Simulation summary

indium zinc oxide (amorphous, 1 In per 1 Zn), O atom (neighbours In at 2.02 Å (which has 5 O), In at 2.05 Å (5 O), Zn at 2.09 Å (5 O), Zn at 2.33 Å (5 O); 2.54 Å from the defect) at an O vacancy (charge +2; the missing O was bonded to 3 In and 1 Zn; nearest metals Zn at 1.8 Å, In at 2.5 Å, In at 2.7 Å, In at 2.7 Å and Zn at 3.0 Å) | r2SCAN ΔSCF (remark: not checked against measurements; a learned potential made the glass; includes a lasting rearrangement of the glass; without the cell's charged background, about 0.2 eV higher per unit of positive charge) | core-level O 1s binding-energy shift (relative to its element's mean in the defect-free film): -0.49 eV
amorphous In-Ga-Zn oxide (In:Ga:Zn = 1:2:1), O atom (neighbours Ga at 1.82 Å (which has 4 O), Ga at 1.89 Å (4 O), Ga at 2.23 Å (5 O); 3.09 Å from the defect) at an O vacancy holding one H (charge -1; as H on metal; the missing O was bonded to 1 In and 2 Zn; nearest metals Zn at 1.7 Å, Zn at 1.9 Å, In at 2.3 Å, Ga at 3.3 Å and Ga at 3.7 Å) | r2SCAN ΔSCF (remark: not checked against measurements; a learned potential made the glass; metals trap two of the electrons, and in HSE06 such forms are almost never as stable as charge +1; without the cell's charged background, about 0.2 eV higher per unit of positive charge) | core-level O 1s binding-energy shift (relative to its element's mean in the defect-free film): 0.49 eV
amorphous InGaZnO4 cooled from the melt at 3 K/ps, O atom (neighbours Ga at 1.84 Å (which has 4 O), In at 2.16 Å (4 O), In at 2.19 Å (6 O), In at 2.44 Å (6 O); 2.66 Å from the defect) at an O vacancy (charge +2; the missing O was bonded to 2 In, 1 Ga and 1 Zn; nearest metals Zn at 2.3 Å, Ga at 2.3 Å, In at 2.4 Å, In at 2.4 Å and Zn at 3.7 Å) | HSE06 ΔSCF on r2SCAN geometries (remark: not checked against measurements; a learned potential made the glass; without the cell's charged background, about 0.2 eV higher per unit of positive charge) | core-level O 1s binding-energy shift (relative to its element's mean in the defect-free film): 0.41 eV
amorphous HfO2 with an amorphous La2O3 overlayer, O atom (bonded to 4 La at 2.35 to 2.54 Å; 2.4 Å from the defect's centre; 3.1 Å into the amorphous La2O3 from the interface) at an O vacancy (charge +2; 3.5 Å into the amorphous La2O3 from the interface) in a stack | r2SCAN ΔSCF on HSE06 geometries (remark: atoms' shifts narrowly missed their lab check; one small model of the interface; includes a wider rearrangement of the stack) | core-level O 1s binding-energy shift (relative to the mean line inside the amorphous La2O3 without the defect): 0.29 eV
(100)-oriented Si0.5Ge0.5 with a bare surface (tilted dimers, p(2×2) superstructure), O atom (bonded to H and C) of intact adsorbed acetylacetone (enol), adsorbed at an areal density of 0.82/nm² | r2SCAN ΔSCF on r2SCAN+rVV10 geometries (remark: not checked against measurements; one random arrangement of the alloy) | core-level O 1s binding-energy shift (relative to O bonded to H and C in gaseous Hacac): -1.68 eV | initial-state part of the O 1s shift (relative to O bonded to H and C in gaseous Hacac): 0.22 eV | final-state (screening) part of the O 1s shift (relative to O bonded to H and C in gaseous Hacac): -1.90 eV
monoclinic HfO2(001) slab supported on non-crystalline SiO2, O atom (bonded to 1 Si at 1.69 Å and 2 Hf at 2.14 to 2.19 Å; 2.7 Å from the defect's centre; 0.1 Å into the monoclinic HfO2 from the interface) at an O vacancy with added N (charge -1; 0.3 Å into the monoclinic HfO2 from the interface) in a stack | PBEsol ΔSCF on HSE06 geometries (remark: atoms' shifts narrowly missed their lab check; one small model of the interface) | core-level O 1s binding-energy shift (relative to the mean line inside the monoclinic HfO2 without the defect): 0.49 eV | initial-state part of the O 1s shift (relative to the mean line inside the monoclinic HfO2 without the defect): -0.01 eV | final-state (screening) part of the O 1s shift (relative to the mean line inside the monoclinic HfO2 without the defect): 0.50 eV
amorphous Al2O3 on amorphous InGaZnO4, O atom (bonded to 3 Al at 1.77 to 2.00 Å; 2.2 Å from the defect's centre; 5.4 Å into the amorphous Al2O3 from the other interface) at an O vacancy (charge +2; 5.1 Å into the amorphous Al2O3 from the interface) in a stack | r2SCAN ΔSCF on HSE06 geometries (remark: atoms' shifts narrowly missed their lab check; one small model of the interface; includes a wider rearrangement of the stack) | core-level O 1s binding-energy shift (relative to the same atom without the defect): 1.04 eV
SiO2-capped Si0.75Ge0.25(110) pseudomorphically strained to silicon, O atom (bonded to 1 P at 1.61 Å and 1 Si at 1.63 Å with an angle of 152°; bonded to the added P; 1.8 Å into the amorphous SiO2 from the interface) at a Si dangling bond (backed by two O and one Si) with P in place of the Si (charge 0; 1.5 Å into the amorphous SiO2 from the interface) in a stack | HSE06 ΔSCF (remark: atoms' shifts narrowly missed their lab check; one small model of the interface) | core-level O 1s binding-energy shift (relative to the same atom without the defect): 0.12 eV
ZrHfO4 [Pc, No. 7], (La_Zr + Al_Hf) complex, polar orthorhombic phase, Hf and Zr in alternate (001) planes, charge -2, atom: O with 1 Al at 1.82 Å, 1 Hf at 2.04 Å and 1 La at 2.43 Å, 1.8 Å from the defect | PBEsol ΔSCF on r2SCAN geometries (remark: such values missed their lab check) | core-level O 1s binding-energy shift (relative to the same site in the perfect crystal): -0.62 eV | core-level O 1s binding-energy shift (relative to the mean over O's sites in the perfect crystal): -0.85 eV
amorphous InGaZnO4 with an amorphous SiO2 overlayer, O atom (bonded to 2 Ga at 1.83 Å with an angle of 139°; 2.9 Å from the defect's centre; 3.0 Å into the amorphous InGaZnO4 from the interface) at an O vacancy with 2 N in place of 2 O beside it (charge 0; 1.0 Å into the amorphous InGaZnO4 from the interface) in a stack | PBEsol ΔSCF on HSE06 geometries (remark: atoms' shifts narrowly missed their lab check; one small model of the interface; includes a wider rearrangement of the stack) | core-level O 1s binding-energy shift (relative to the mean line inside the amorphous InGaZnO4 without the defect): -0.30 eV | initial-state part of the O 1s shift (relative to the mean line inside the amorphous InGaZnO4 without the defect): -0.49 eV | final-state (screening) part of the O 1s shift (relative to the mean line inside the amorphous InGaZnO4 without the defect): 0.19 eV
SiO2 on the polar faces of GaN, O atom (bonded to 3 Ga at 1.96 to 2.03 Å; 0.1 Å from the defect's centre; 1.3 Å into the GaN from the interface at the Ga face (0001) of GaN) at an N vacancy (charge +1; 1.3 Å into the GaN from the interface at the Ga face (0001) of GaN) in a stack | r2SCAN ΔSCF on HSE06 geometries (remark: atoms' shifts narrowly missed their lab check; one small model of the interface; atoms move off their sites; includes this model's interface dipole) | core-level O 1s binding-energy shift (relative to the mean line inside the amorphous SiO2 without the defect): 0.22 eV
amorphous In-Ga-Zn oxide (In:Ga:Zn = 3:2:1), O atom (neighbours Ga at 1.90 Å (which has 4 O), Ga at 1.94 Å (3 O), Zn at 2.09 Å (4 O), In at 2.12 Å (6 O); 2.84 Å from the defect) at an O vacancy holding one H (charge -1; as H on metal; the missing O was bonded to 1 In, 1 Ga and 1 Zn; nearest metals In at 1.7 Å, Ga at 1.8 Å, Ga at 2.7 Å, Ga at 3.1 Å and In at 3.7 Å) | r2SCAN ΔSCF (remark: not checked against measurements; a learned potential made the glass; metals trap two of the electrons, and in HSE06 such forms are almost never as stable as charge +1; includes a lasting rearrangement of the glass; without the cell's charged background, about 0.2 eV higher per unit of positive charge) | core-level O 1s binding-energy shift (relative to its element's mean in the defect-free film): 0.76 eV
non-crystalline In–Ga–Zn oxide with [In]:[Ga]:[Zn] = 1:1:2, O atom (neighbours Zn at 1.83 Å (which has 3 O), Ga at 1.86 Å (4 O), Ga at 1.91 Å (4 O); 3.4 Å from the defect) at an O vacancy (charge +2; the missing O was bonded to 2 In and 2 Zn; nearest metals Zn at 1.8 Å, In at 2.3 Å, In at 2.3 Å, Zn at 2.8 Å and Ga at 3.3 Å) | HSE06 ΔSCF on r2SCAN geometries (remark: not checked against measurements; a learned potential made the glass; without the cell's charged background, about 0.2 eV higher per unit of positive charge) | core-level O 1s binding-energy shift (relative to its element's mean in the defect-free film): 0.63 eV
MIM structure with a monoclinic ZrO2(010) dielectric, TiN(001) electrodes and 5.5 × 10¹⁴ cm⁻² of excess O, O atom (bonded to 2 Ti at 1.94 to 2.07 Å and 1 Zr at 2.01 Å; 2.7 Å from the defect's centre; 1.7 Å into the monoclinic ZrO2(010) from the electrode's outer plane) at F on O's site (2.0 Å into the monoclinic ZrO2(010) from the electrode's outer plane) in a stack | PBEsol ΔSCF on r2SCAN geometries (remark: atoms' shifts narrowly missed their lab check; one small model of the interface) | core-level O 1s binding-energy shift (relative to the same atom without the defect): 0.11 eV | initial-state part of the O 1s shift (relative to the same atom without the defect): 0.10 eV | final-state (screening) part of the O 1s shift (relative to the same atom without the defect): 0.01 eV
clean rutile-TiO2(110) slab, O atom (in C2H3O2; bonded to C, and to Ti of the surface; one of 2 alike) of reacted acetic acid (split into C2H3O2 (on Ti) and H (on O)), adsorbed at an areal density of 0.87/nm² | PBEsol ΔSCF on r2SCAN+rVV10 geometries (remark: not checked against measurements; other products may be lower) | core-level O 1s binding-energy shift (relative to O bonded to C in gaseous AcOH): -0.40 eV
amorphous Al2O3 with an amorphous ZrO2 overlayer, O atom (bonded to 4 Zr at 2.08 to 2.40 Å; 2.6 Å from the defect's centre; 6.0 Å into the amorphous ZrO2 from the interface) at an O vacancy (charge +2; 5.7 Å into the amorphous ZrO2 from the interface) in a stack | PBEsol ΔSCF on HSE06 geometries (remark: atoms' shifts narrowly missed their lab check; one small model of the interface; includes a wider rearrangement of the stack) | core-level O 1s binding-energy shift (relative to the same atom without the defect): -0.17 eV | initial-state part of the O 1s shift (relative to the same atom without the defect): 0.01 eV | final-state (screening) part of the O 1s shift (relative to the same atom without the defect): -0.18 eV
HfO2/SiO2 on Si0.5Ge0.5(001) strained to Si, added O atom (bonded to 1 H at 0.96 Å and 1 Si at 1.64 Å with an angle of 118°; 0.3 Å into the amorphous SiO2 from the Si0.5Ge0.5/SiO2 interface at the channel's upper face) at a Si dangling bond (backed by one Ge, one O and one Si) with added OH (charge 0; 0.2 Å into the amorphous SiO2 from the Si0.5Ge0.5/SiO2 interface at the channel's upper face) in a stack | PBEsol ΔSCF on HSE06 geometries (remark: atoms' shifts narrowly missed their lab check; one small model of the interface; the alloy is an ordered stand-in) | core-level O 1s binding-energy shift (relative to the mean line inside the amorphous SiO2 on the channel's upper face without the defect): -0.56 eV | initial-state part of the O 1s shift (relative to the mean line inside the amorphous SiO2 on the channel's upper face without the defect): -0.14 eV | final-state (screening) part of the O 1s shift (relative to the mean line inside the amorphous SiO2 on the channel's upper face without the defect): -0.42 eV
indium gallium oxide (amorphous, 2 In per 1 Ga), O atom (of a hydroxyl; neighbours In at 2.26 Å (which has 6 O), In at 2.32 Å (6 O); H at 0.973 Å; 0.97 Å from the defect) at interstitial H (charge +1; as a hydroxyl; nearest metals In at 2.5 Å, Ga at 2.6 Å, In at 2.6 Å, Ga at 2.8 Å and In at 2.8 Å) | LAK ΔSCF on r2SCAN geometries (remark: a learned potential made the glass; without the cell's charged background, about 0.2 eV higher per unit of positive charge) | core-level O 1s binding-energy shift (relative to its element's mean in the defect-free film): 1.41 eV
gallium zinc oxide (amorphous, 1 Ga per 2 Zn), O atom (of a hydroxyl; neighbours Ga at 1.87 Å (which has 4 O), Zn at 2.03 Å (4 O); H at 0.976 Å; 0.98 Å from the defect) at interstitial H (charge -1; as a hydroxyl; nearest metals Ga at 2.3 Å, Zn at 2.4 Å, Ga at 2.6 Å, Ga at 2.7 Å and Zn at 2.8 Å) | HSE06 ΔSCF on r2SCAN geometries (remark: a learned potential made the glass; it may ionize in a larger cell; metals trap two of the electrons, and in HSE06 such forms are almost never as stable as charge +1; without the cell's charged background, about 0.2 eV higher per unit of positive charge) | core-level O 1s binding-energy shift (relative to its element's mean in the defect-free film): 1.17 eV
β-Si3N4(0001) with 6.0 Si-H and 6.0 NH per nm², O atom (bonded to N of the surface) of reacted O3 (split into OH (with H from the slab, on Si), O (on Si) and O (on N)), adsorbed at an areal density of 0.67/nm² | r2SCAN ΔSCF on r2SCAN+rVV10 geometries (remark: not checked against measurements; other products may be lower; less sure, as electrons probably drifted into a level that the hole pulls down) | core-level O 1s binding-energy shift (relative to O bonded to O in gaseous O3): -4.98 eV | final-state (screening) part of the O 1s shift (relative to O bonded to O in gaseous O3): -3.52 eV
non-crystalline In–Ga–Zn oxide with [In]:[Ga]:[Zn] = 3:1:1, O atom (neighbours Ga at 2.04 Å (which has 5 O), In at 2.14 Å (5 O), Zn at 2.18 Å (4 O), In at 2.29 Å (6 O); 2.96 Å from the defect) at an O vacancy (charge +2; the missing O was bonded to 4 In; nearest metals In at 2.2 Å, In at 2.6 Å, In at 2.7 Å, In at 3.1 Å and In at 3.6 Å) | HSE06 ΔSCF on r2SCAN geometries (remark: not checked against measurements; a learned potential made the glass; without the cell's charged background, about 0.2 eV higher per unit of positive charge) | core-level O 1s binding-energy shift (relative to its element's mean in the defect-free film): 0.44 eV
indium zinc oxide (amorphous, 5 In per 1 Zn), O atom (neighbours Zn at 2.06 Å (which has 5 O), In at 2.07 Å (5 O), In at 2.13 Å (5 O), In at 2.52 Å (4 O); 3.06 Å from the defect) at an O vacancy holding one H (charge -1; as H on metal; the missing O was bonded to 4 In; nearest metals In at 1.9 Å, In at 2.0 Å, In at 2.3 Å, In at 2.9 Å and Zn at 3.7 Å) | r2SCAN ΔSCF (remark: not checked against measurements; a learned potential made the glass; it may ionize in a larger cell; metals trap two of the electrons, and in HSE06 such forms are almost never as stable as charge +1; without the cell's charged background, about 0.2 eV higher per unit of positive charge) | core-level O 1s binding-energy shift (relative to its element's mean in the defect-free film): -0.37 eV
hydroxylated monoclinic HfO2(-111), with 2.3 terminal OH and 2.3 bridging OH per nm², surface O atom (bonded to H and Hf, and to Hf of the adsorbate; 0.1 Å above the adsorbate-free surface's top heavy atom) beside the adsorbed product of the step O-HfBr3* + H2O → O-HfBr2(OH)* + HBr (earlier: HfBr4 binds at O-H and loses Br as HBr), coverage 0.76 per nm² | PBEsol ΔSCF on r2SCAN+rVV10 geometries (remark: its lab check passed, but had no case like this; the product may have lower forms) | core-level O 1s binding-energy shift (relative to the substrate's own line): 1.75 eV
W(001)/o-Hf0.5Zr0.5O2/W(001) capacitor, O atom (bonded to 2 Zr at 2.13 to 2.31 Å and 2 Hf at 2.17 to 2.30 Å; 3.5 Å from the defect's centre; 4.1 Å into the orthorhombic Hf0.5Zr0.5O2 from the electrode's outer plane that the polarization points away from) at interstitial H (1.5 Å into the orthorhombic Hf0.5Zr0.5O2 from the electrode's outer plane that the polarization points away from) in a stack | PBEsol ΔSCF on r2SCAN geometries (remark: atoms' shifts narrowly missed their lab check; one small model of the interface) | core-level O 1s binding-energy shift (relative to the same atom without the defect): 0.03 eV | initial-state part of the O 1s shift (relative to the same atom without the defect): 0.04 eV | final-state (screening) part of the O 1s shift (relative to the same atom without the defect): -0.01 eV
non-crystalline In–Ga–Zn oxide with [In]:[Ga]:[Zn] = 3:1:2, O atom (neighbours Ga at 1.85 Å (which has 4 O), Zn at 2.00 Å (3 O), In at 2.05 Å (5 O), Zn at 2.42 Å (6 O); 2.78 Å from the defect) at an O vacancy (charge 0; the missing O was bonded to 1 In and 2 Zn; nearest metals Zn at 1.7 Å, Zn at 1.8 Å, In at 1.8 Å, In at 3.2 Å and Ga at 3.5 Å) | r2SCAN ΔSCF (remark: not checked against measurements; a learned potential made the glass) | core-level O 1s binding-energy shift (relative to its element's mean in the defect-free film): 0.37 eV
am-Ga2O3, O atom (neighbours Ga at 1.86 Å (which has 4 O), Ga at 1.87 Å (4 O), Ga at 1.90 Å (4 O)), defect-free, melt-quenched sample 7 | HSE06 ΔSCF on r2SCAN geometries (remark: not checked against measurements; a learned potential made the glass) | core-level O 1s binding-energy shift (relative to its element's mean in the defect-free film): 0.96 eV
hexagonal La2O3 [P-3m1, No. 164], (O_i + Ge_La) complex, charge -1, on the O site with 4 La at 2.37 to 2.45 Å, atom: O with 1 Ge at 1.80 Å and 3 La at 2.55 to 2.67 Å, 1.8 Å from the defect | HSE06 ΔSCF on r2SCAN geometries (remark: such values missed their lab check) | core-level O 1s binding-energy shift (relative to the same site in the perfect crystal): 0.93 eV | core-level O 1s binding-energy shift (relative to the mean over O's sites in the perfect crystal): 1.06 eV
SiO2/Si(001) stack, O atom (bonded to 2 Si at 1.61 to 1.65 Å with an angle of 153°; 3.5 Å from the defect's centre; 0.4 Å into the amorphous SiO2 from the interface) at a Si dangling bond (backed by three Si) (charge 0; spin moment 1 μB; 0.8 Å into the Si from the interface) in a stack | PBEsol ΔSCF on HSE06 geometries (remark: atoms' shifts narrowly missed their lab check; one small model of the interface; the mean of any spin-split line) | core-level O 1s binding-energy shift (relative to the same atom without the defect): -0.01 eV
indium gallium oxide (amorphous, 1 In per 2 Ga), O atom (neighbours Ga at 1.81 Å (which has 4 O), Ga at 1.88 Å (5 O), In at 2.14 Å (6 O)), defect-free, melt-quenched sample 6 | r2SCAN ΔSCF (remark: not checked against measurements; a learned potential made the glass) | core-level O 1s binding-energy shift (relative to its element's mean in the defect-free film): -0.37 eV
α-cristobalite SiO2(101) with 4.9 single silanols per nm², O atom (bonded to C and Zr; accepting an H bond from O; one of 4 alike) of intact adsorbed Zr(OEt)4, coverage 0.61 per nm² | HSE06 ΔSCF on r2SCAN+rVV10 geometries (remark: not checked against measurements) | core-level O 1s binding-energy shift (relative to O bonded to C and Zr in gaseous Zr(OEt)4): 0.01 eV
orthorhombic Hf0.5Zr0.5O2(100) on amorphous Al2O3, O atom (bonded to 3 Al at 1.78 to 1.83 Å; 2.6 Å from the defect's centre; 2.3 Å into the amorphous Al2O3 from the interface) at an O vacancy (charge 0; at the interface) in a stack | PBEsol ΔSCF on HSE06 geometries (remark: atoms' shifts narrowly missed their lab check; one small model of the interface; the alloy is an ordered stand-in) | core-level O 1s binding-energy shift (relative to the same atom without the defect): -0.04 eV | initial-state part of the O 1s shift (relative to the same atom without the defect): 0.25 eV | final-state (screening) part of the O 1s shift (relative to the same atom without the defect): -0.29 eV
non-crystalline In–Ga–Zn oxide with [In]:[Ga]:[Zn] = 1:4:1, O atom (neighbours Ga at 1.88 Å (which has 4 O), Ga at 1.90 Å (4 O), Ga at 1.95 Å (2 O); 3.16 Å from the defect) at an O vacancy holding one H (charge -1; as H on metal; the missing O was bonded to 3 Ga; nearest metals Ga at 1.5 Å, Ga at 2.1 Å, Ga at 2.4 Å, Ga at 3.7 Å and Ga at 3.8 Å) | HSE06 ΔSCF on r2SCAN geometries (remark: not checked against measurements; a learned potential made the glass; metals trap two of the electrons, and in HSE06 such forms are almost never as stable as charge +1; without the cell's charged background, about 0.2 eV higher per unit of positive charge) | core-level O 1s binding-energy shift (relative to its element's mean in the defect-free film): 0.16 eV